Computed values

formula & space group & case & functional & remark & result \\
\hline
Al$_6$As$_3$PSb$_2$ & Pmm2, orthorhombic & neutral vacancy on the As sublattice (site 2 of 3), 24-atom cell & SCAN & doubtful & total spin magnetic moment of the cell 0.333 Bohr magnetons; maximum site-projected spin moment 0.026 Bohr magnetons \\
LuO$_3$Sc & - & slab model of the (001) surface, about 12 Å thick (on the ordered crystal's own axes), with Se for the outermost O & DFT-PBE & - & average nearest-neighbour interatomic distance 2.173 Å; vertical distance between the top and bottom atoms 12.23 Å; minimum distance d$_{min}$ from a substitution site to any atom in the rest of the slab 2.581 Å \\
MgHgS2 & R3m & neutral S vacancy (next to 1 Hg and 3 Mg), 28-atom cell, from the pure elements & DFT-PBE & doubtful: it includes the strain energy of another functional's geometry & energy of formation 2.0 eV \\
beta-zirconium chloronitride & - & nanosheet, 2 layers & DFT (r2SCAN) & - & ionisation energy 6.9 eV \\
(010)-oriented BaCClNS surface & P2$_1$/m, monoclinic & 7.0 Å film & HSE06@PBE & - & electron affinity 1.2 eV \\
ordered Hf$_{0.5}$Zr$_{0.5}$GeO$_4$ & I-4m2, tetragonal & Ge-site Al (site 1 of 2), 1 in 6 & LAK & doubtful: it includes the strain energy of another functional's geometry & substitution energy E$_{sub}$ -1.0 eV \\
antifluorite dipotassium sulfide & - & S-site P, 1 in 8 & DFT (r2SCAN) & - & unit-cell parameter a 7.452 Å; average distance from the dopant site to its 8 nearest neighbors 3.295 Å; ΔV/V (per-atom volumes) 1.766 % \\
Al2PAs & R3m & (11-20) surface, 9.9 Å film & DFT-PBEsol & - & γ$_{surf}$ 0.9 J/m2 \\